Calculated properties

When dissociative electron attachment to gas-phase Si(NCO) giving NCO⁻ and Si is calculated with B2GP-PLYP-D3(BJ)//ωB97X-D3(BJ) (remark: not checked against measurements), the thermodynamic energy threshold E<sub>thr</sub> at 0 K is 1.17 eV.

We ran r2SCAN+rVV10 on boron-doped wurtzite Al<sub>0.67</sub>Sc<sub>0.33</sub>N (8.33% of cation sites) ((0001) epitaxial film, +2% biaxial strain, alloy modeled by one Al<sub>28</sub>Sc<sub>16</sub>B<sub>4</sub>N<sub>48</sub> SQS) (remark: not checked against measurements) and found that its piezoelectrically stiffened longitudinal sound velocity along the c axis is 8.13 km/s.

We ran PBEsol on Re on Co's site next to a vacancy of Co in fluorite-type CoSi2 (space group Fm-3m) (in the lowest form on its migration path) (remark: not checked against measurements) and found that its trace of the relaxation volume tensor is 2.8 Å^3.

We ran r2SCAN on PBEsol geometries on vacancies created by randomly removing Al atoms in Pd<sub>2</sub>Al<sub>3</sub> (space group P-3m1) (defect-to-lattice-site ratio 6.0:100, corresponding to 10% of the aluminum positions) and found that its g(E<sub>F</sub>), electronic density of states per atom at the Fermi level is 0.29 states/(eV atom).

We ran r2SCAN+rVV10 on GeBr<sub>4</sub> adsorbed on the α-cristobalite SiO<sub>2</sub> (101) surface (4.9 single silanols nm⁻²) (adsorbed without dissociation, 0.61/nm²) and found that its surface preparation energy (distortion to the adsorption geometry) is 0.12 eV, its ΔE<sub>def</sub> of the adsorbate is 0.02 eV, its interaction energy of adsorbate and substrate frozen in their adsorbed geometries is -0.66 eV, its nonlocal dispersion contribution to the adsorption energy is -0.34 eV, its change in zero-point vibrational energy on adsorption is 0.01 eV and its highest harmonic wavenumber of the adsorbate is 333 cm⁻¹.

We ran r2SCAN+rVV10 on the reaction B-O + NH3 → B-NH2 + H-O of one molecule with one B-O bond in amorphous Si<sub>28</sub>B<sub>6</sub>P<sub>4</sub>O<sub>75</sub> (BPSG, 3 B : 2 P : 14 Si) (unreacted molecule beside a typical bond of length 1.35 Å, where the B under attack has 3 O neighbors and the departing O has 1 B and 1 Si, at 149° to the bond) (remark: the glass is a bond-switching model; other bonds change too) and found that its Bader charge on B at the site of attack is 2.43 e, its Bader charge on the leaving O atom is -1.63 e, its Bader charge of the molecule-derived N is -1.33 e and its net Bader charge on the transferring H is 0.47 e.

When AuAl (space group P2<sub>1</sub>/m) (off-stoichiometric, +0.2 at.% Al, cell angle beta = 92 deg) is calculated with PBEsol + transition-state theory with r2SCAN vibrations (remark: the same calculation in r2SCAN missed its lab check on diffusion in compounds; a lower path may exist), the local Arrhenius slope at 300 °C, as an activation energy, of the net-transport (not tracer) diffusivity of Al in the b direction is 1.09 eV, the log10 D_Al (cm²/s) at 100 °C, ∥ b, net transport, not tracer is -20.7, the log10 D_Al (cm²/s) at 300 °C, ∥ b, net transport, not tracer is -15.9 and the log10 D_Al (cm²/s) at 400 °C, ∥ b, net transport, not tracer is -14.3.

When the Fe interstitial in β-Si<sub>3</sub>N<sub>4</sub> (charge 0, spin 1, about S6 symmetry, nucleus: N with 3 Si at 1.74 to 1.75 Å, 2.48 Å from the atom with the most spin, mean of 6 alike) is calculated with HSE06, the site-projected net spin of p character (PAW sphere) is 0.006 electrons.

When the reaction Ru(Me-amd)2(CO)2(g) + 3 HCHO(g) → Ru(s) + 2 C2H4(g) + 4 HCN(g) + 5 CO(g) + 6 H2(g) (Me-amd: N,N'-dimethylacetamidinate) is calculated with r2SCAN+rVV10//rev-vdW-DF2 (remark: this method missed its lab check, putting depositions too far uphill), the ΔE<sub>rxn</sub> (electronic) is 12.17 eV, the reaction free energy ΔG(T = 200 °C, p<sub>i</sub> = 1 bar for each gas) is 1.78 eV, the reaction free energy ΔG(T = 300 °C, p<sub>i</sub> = 1 bar for each gas) is -0.02 eV and the reaction free energy ΔG(T = 400 °C, p<sub>i</sub> = 1 bar for each gas) is -1.82 eV.

When an Y_Hf–V_O pair at the 180° domain wall lying in the (010) plane of the polar o-phase (Pca2₁) of Hf<sub>0.5</sub>Zr<sub>0.5</sub>O<sub>2</sub> (with the tetragonal pattern reversed and the polar layers in register, which is locally Pbca, cations ordered in planes that alternate along c, charge +1, defect at (0, 0, 0) and (0.25, -0.25, -0.25) of the non-polar parent's cell, 3-fold O site, one defect per 53 Å² of wall) is calculated with r2SCAN+rVV10 (remark: not checked against measurements; the defect partly reverses its neighbours; the defect changes its form as the wall passes; a layer can be half reversed, so the wall's places are only nominal; the defect's form is only metastable; uncorrected for its images' field, which can attract the wall), the energy of attraction between the defect and the domain wall (negative if they repel) is -0.055 eV.

When an O atom (neighbours In at 2.05 Å (which has 3 O), In at 2.05 Å (5 O), In at 2.14 Å (5 O); 2.2 Å from the defect) at an O vacancy (charge +1; the missing O was bonded to 3 In and 1 Zn; nearest metals In at 1.6 Å, In at 2.0 Å, In at 2.8 Å, Zn at 2.8 Å and Zn at 3.3 Å) in InGaZnO<sub>4</sub> (amorphous, low density, 5.24 g/cm³) is calculated with r²SCAN (remark: a learned potential made the glass; this form is never the stable one in HSE06), the s-projected atomic spin population (PAW sphere) is 0.003 electrons and the spin-up minus spin-down p occupancy of the atom's PAW sphere is 0.059 electrons.

When a vacuum-separated Hf<sub>0.5</sub>Zr<sub>0.5</sub>O<sub>2</sub> (110) slab containing 4 cation planes and constructed from the tetragonal structure (space group P42/nmc) (indexed using lattice parameters 3.6, 3.6 and 5.2 Å, Hf planes alternating with Zr planes, 2 exchange(s) of type O → 2 F per 26 Å² on each of the two surfaces) is calculated with r2SCAN+rVV10 (remark: not checked against measurements; the film left that phase as it relaxed, and what it became depends on the search), the expansion (+) or contraction (−) of the 1–2 cation layer spacing relative to bulk (numbering starts at the outermost layer, both faces averaged) is 11.7 % and the expansion (+) or contraction (−) of the 2–3 cation layer spacing relative to bulk (numbering starts at the outermost layer, both faces averaged) is -7.9 %.

When polar orthorhombic (Pca21) Hf0.5Zr0.5O2 with Y on 12.5% of the cation sites and compensating vacancies on 3.12% of the O sites ((001) film at +2% biaxial strain, one quasi-random Hf14Zr14Y4O62 cell) is calculated with r2SCAN+rVV10 (remark: not checked against measurements), the direction-averaged clamped-strain static permittivity is 25.5, the static relative permittivity ε<sub>r</sub> along the film normal at constant strain is 28.2, the ε<sub>∞</sub> (mean) is 4.71, the static k value along the long a-axis at fixed strain is 21.2, the static relative permittivity ε<sub>r</sub> along the b axis at constant strain is 27.2 and the low-frequency dielectric constant along [001], the polar axis, at constant strain is 28.2.

We ran RPBE at r2SCAN's lattice on C on Si's site next to interstitial H in 4H-SiC (space group P63mc) (4H polytype, charge 0, Cs symmetry) and found that its smallest bond length r(H–C) at the defect centre is 1.106 Å and its interatomic distance d_C–C from the defect C, averaged over 3 adjacent C atoms is 1.570 Å.

When an O atom (bonded to 3 In at 2.04 to 2.10 Å) in non-crystalline In-Ga oxide of metal composition In:Ga = 1:1 (melt-quench model no. 1, without defects) is calculated with HSE06 on r2SCAN geometries (remark: such values missed their lab check; a learned potential made the glass), the ¹⁷O quadrupole coupling constant (C_Q) is 5.47 MHz.

When an O self-interstitial in beta-Ga<sub>2</sub>O<sub>3</sub> (space group C2/m) (charge +1, spin 1/2, about C1 symmetry, nucleus: Ga with 6 O at 1.90 to 2.03 Å, 2.0 Å from the atom with the most spin) is calculated with HSE06 (remark: the isotropic part lacks core polarization), the smallest-magnitude principal value of the ⁶⁹Ga hyperfine tensor is -15.4 MHz, the middle principal value of A(⁶⁹Ga) by magnitude is -22.0 MHz and the gallium-69 hyperfine parameter along the principal axis of strongest coupling is -22.5 MHz.

We ran r²SCAN on an O atom (bonded to 2 In and 1 Ga at 1.88 to 2.40 Å) in amorphous oxide with a metal composition of In:Ga:Zn = 10:1:1 (melt-quench model no. 4, without defects) (remark: such values missed their lab check; a learned potential made the glass) and found that its ¹⁷O quadrupole coupling constant (C_Q) is 3.64 MHz and its asymmetry parameter of the nuclear quadrupole interaction is 0.55.

When antipolar Pbca-ZrO<sub>2</sub> with 6.25% of the host cations replaced by scandium and 6.25% by tantalum (no applied stress, one SQS realization with cell contents Zr<sub>28</sub>Sc<sub>2</sub>Ta<sub>2</sub>O<sub>64</sub>) is calculated with r2SCAN+rVV10, the unit-cell volume per cation site is 33.35 Å^3.

When Rh<sub>8</sub>Zn<sub>5</sub>B<sub>4</sub> (space group Cmmm) (r2SCAN-relaxed structure, c < a < b) is calculated with r2SCAN + Boltzmann transport with a constant relaxation time (remark: this method missed its lab check on Hall coefficients for a constant mean free path; so anisotropic that a polycrystal's value can lie far from the mean), the ordinary low-field Hall coefficient R<sub>H</sub> for B ∥ a at 295 K (negative for electrons) is 3.82 ×10⁻¹⁰ m³/C, the initial slope dρ_H/dB of the ordinary Hall resistivity for B ∥ b at 295 K (negative if electron-like) is 1.08 ×10⁻¹⁰ m³/C, the low-field ordinary Hall coefficient R<sub>H</sub> at 295 K for B ∥ c is -0.135 ×10⁻¹⁰ m³/C and the ordinary R<sub>H</sub> at 295 K (low-field limit, directional average, negative if electron-like) is 1.59 ×10⁻¹⁰ m³/C.

We ran PBE0-D3(BJ)//ωB97X-D3(BJ) on gaseous AlMe(NEtMe) (name: (ethylmethylamido)(methyl)aluminium) (remark: not checked against measurements) and found that its IE_v is 7.14 eV, its IE_ad is 5.91 eV, its vertical electron affinity EA_v is 0.57 eV, its adiabatic electron affinity E<sub>ea</sub> is 0.91 eV and its E(neutral) − E(anion) at the anion's equilibrium geometry is 1.16 eV.

We ran r2SCAN-D4/SMD//B3LYP-D4 on the aqueous cleavage of the Si-H bond of Si(SiH3)(PH2)(OH)-H (a cluster model of silicon with phosphorus) by water (neat H₂O, associative path, 3 added explicit H₂O) (remark: this method missed its lab check) and found that its Gibbs energy change ΔG for forming the prereaction complex from the separated reactants at 25 °C is 8.0 kJ mol⁻¹, its free energy of the adduct intermediate relative to the isolated reactants at 25 °C is 71.9 kJ mol⁻¹, its ΔG(TS2, Si–H cleavage + H transfer) vs. separated reactants at 25 °C is 76.4 kJ mol⁻¹ and its Gibbs free energy of the product complex relative to the separated reactants at 25 °C is -69.3 kJ mol⁻¹.

We ran r²SCAN on Ga-doped Si (Fd-3m, 7.7×10²⁰ cm⁻³, 1.56 at.% substitutional Ga) (neutral dopants arranged periodically, cell fixed to the undoped r2SCAN cell) (remark: not checked against measurements) and found that its Δ(E<sub>V</sub> − E<sub>F</sub>) due to SOC for the undoped host with rigid bands at the same hole concentration p is 0.015 eV.

When diffusion of the Al interstitial or interstitialcy along the Σ5 (001) twist grain boundary in diamond-cubic Si (q = +1 e) is calculated with PBEsol (remark: not checked against measurements; no finite-size charge correction), the migration energy along [310] is 1.30 eV and the migration energy along [-130] is 1.37 eV.

We ran RPBE//rev-vdW-DF2 on HCOO on Mo(110) (supercell area of 1.12 nm²) and found that its mean energy of formation per adspecies at a surface density of 0.9 nm⁻², relative to H<sub>2</sub>O(g), CH<sub>4</sub>(g) and H<sub>2</sub>(g) is 0.98 eV, its mean energy of formation per adspecies at a surface density of 2.7 nm⁻², relative to H<sub>2</sub>O(g), CH<sub>4</sub>(g) and H<sub>2</sub>(g) is 0.95 eV, its mean energy of formation per adspecies at a surface density of 3.6 nm⁻², relative to H<sub>2</sub>O(g), CH<sub>4</sub>(g) and H<sub>2</sub>(g) is 0.94 eV, its mean energy of formation per adspecies at a surface density of 7.1 nm⁻², relative to H<sub>2</sub>O(g), CH<sub>4</sub>(g) and H<sub>2</sub>(g) is 0.95 eV, its mean energy of formation per adspecies at a surface density of 8.0 nm⁻², relative to H<sub>2</sub>O(g), CH<sub>4</sub>(g) and H<sub>2</sub>(g) is 1.29 eV and its mean energy of formation per adspecies at a surface density of 10.7 nm⁻², relative to H<sub>2</sub>O(g), CH<sub>4</sub>(g) and H<sub>2</sub>(g) is 2.14 eV.

We ran r²SCAN on Rh migration by the vacancy mechanism in CuAl2 (space group I4/mcm) (on Al's site, paired with a vacancy of Al) (remark: not checked against measurements; activation energies built on it missed their lab check) and found that its migration barrier in all three dimensions is 1.02 eV and its peak energy of the highest impurity–vacancy exchange step, measured from the most strongly bound impurity–vacancy pair is 1.02 eV.

We ran HSE06 on cadmium-doped wurtzite ZnS (25% of cation sites) (no applied stress, one SQS realization with cell contents Zn<sub>36</sub>Cd<sub>12</sub>S<sub>48</sub>) (remark: not checked against measurements) and found that its square of the thickness-mode electromechanical coupling factor k<sub>t</sub> is 0.5 %.

We ran LAK on r2SCAN geometries on an O atom (neighbours Zn at 1.90 Å (which has 3 O), In at 2.18 Å (5 O), In at 2.20 Å (5 O), In at 2.39 Å (6 O); 2.73 Å from the defect) at interstitial H (charge 0; as H on metal; nearest metals Zn at 1.7 Å, Zn at 1.8 Å, Ga at 2.9 Å, In at 3.0 Å and Zn at 3.1 Å) in amorphous oxide with a metal composition of In:Ga:Zn = 5:1:6 (remark: a learned potential made the glass; the structure isn't a minimum in HSE06; this form is never the stable one in HSE06) and found that its ¹⁷O isotropic hyperfine coupling constant is -10.8 MHz, its ¹⁷O hyperfine coupling A<sub>xx</sub> (smallest-magnitude principal value) is 1.5 MHz, its ¹⁷O hyperfine principal value (intermediate in magnitude) is 1.6 MHz and its principal ¹⁷O HFCC (largest in magnitude) is -35.6 MHz.

When the metal atom (of those within 4 Å) whose 1s level changes most at an O vacancy (charge +2) in amorphous oxide with a metal composition of In:Ga:Zn = 2:1:1 is calculated with LAK on r2SCAN geometries (remark: such values missed their lab check; a learned potential made the glass; some sites include a lasting rearrangement of the glass), the average absolute value of e²qQ/h (C_Q) for ⁷¹Ga at 4 such sites occupied by gallium is 26.9 MHz, the lower end of the range of unsigned ⁷¹Ga quadrupole couplings C_Q at 4 such gallium sites is 12.1 MHz, the greatest absolute value of e²qQ/h (C_Q) for ⁷¹Ga among 4 such sites occupied by gallium is 39.7 MHz and the std. dev. (1σ) of abs(C_Q) for ⁷¹Ga over 4 sites where the atom is Ga is 14.1 MHz.

We ran rev-vdW-DF2 on CHCHCCH adsorbed on Mo/Si-terminated tetragonal MoSi2(110) and found that its minimum adsorbate–surface C–Si distance is 1.89 Å, its minimum adsorbate–surface C–Mo distance is 2.22 Å, its intra-adsorbate C–H bond length is 1.10 Å and its longest intra-adsorbate C-C bond length is 1.47 Å.

When an isolated neutral Ge–Cd atom pair (lowest-lying state found, rV(r)/(Z_1Z_2) in atomic units) is calculated with scalar-relativistic r2SCAN (remark: not checked against measurements), the screening function at an interatomic distance of 2.4 Å is -8.69e-05.

When a substitutional Ta impurity at the B site in Al<sub>7</sub>BN<sub>8</sub> (space group Cm) (alloy with ordered site occupancies) is calculated with r²SCAN, the r<sub>min</sub>(Ta–N), charge state q = -1 is 2.14 Å and the distance of the Ta atom from the lattice site, charge -1 is 0.34 Å.

We ran rev-vdW-DF2 on Ti(NH)I<sub>3</sub>* → Ti(HI)NI<sub>2</sub>* on N/Ti-terminated TiN(100) (remark: this method missed its lab check) and found that its activation energy from the adsorbed reactant is 2.52 eV.